DFT results

## BaAlInPo₄ [P422]
WC results
remark: doubtful: it includes the strain energy of another functional's geometry
energy relative to the I222 ordering: 1.814 meV atom⁻¹